r2SCANh run on PbSn15S32 (R-3m, No. 166) finished: enthalpy of formation = -0.46 eV atom⁻¹
r2SCAN+rVV10 run on MgGeP2 (I-42d) finished: enthalpy of formation = -0.39 eV atom⁻¹
r2SCAN+rVV10 run on Tl2SnTe3 (Pnma, No. 62) finished: enthalpy of formation = -0.32 eV atom⁻¹
r²SCAN run on Sc32CrSb31 (Im-3m) finished: enthalpy of formation = -0.67 eV atom⁻¹
B3LYP run on Ba7ScW8O32 (P1, No. 1) finished: enthalpy of formation = -2.86 eV atom⁻¹
r2SCAN+rVV10 run on BiSc8S4 (I4/m, No. 87) finished: enthalpy of formation = -1.37 eV atom⁻¹
r2SCAN+rVV10 run on Sr2Mg2Bi3 (C2/m, No. 12) finished: enthalpy of formation = -0.82 eV atom⁻¹
r2SCAN+rVV10 run on Gd2Ni3Si (P63/mmc, No. 194) finished: enthalpy of formation = -0.56 eV atom⁻¹
r²SCAN run on SmCu2Ga2 (P4/nmm, No. 129) finished: enthalpy of formation = -0.50 eV atom⁻¹
r2SCAN+D4 run on HfMo2O8 (P-31c, No. 163) finished: enthalpy of formation = -2.58 eV atom⁻¹
r²SCAN run on YFe2Co2B (Cmmm) finished: enthalpy of formation = -0.19 eV atom⁻¹
r²SCAN run on ZrTi2Bi (Cmcm, No. 63) finished: enthalpy of formation = -0.32 eV atom⁻¹